Calculated properties

AlCu (I41/amd)
functional: PET-OMAD-S (machine-learned potential)
enthalpy of formation: -0.15 eV atom⁻¹
expt.: AlCu (C2/m): formation enthalpy = -9.8 kcal/mol, or -0.212 eV/atom (298 K)

VMnAl2 (F-43m)
functional: r2SCAN
enthalpy of formation: -0.20 eV atom⁻¹

Hg3Bi2I2 (P-1)
functional: r²SCAN+D3(BJ)
enthalpy of formation: -0.24 eV atom⁻¹

La3Cd2 (I4/mmm)
functional: AM05
enthalpy of formation: -0.24 eV atom⁻¹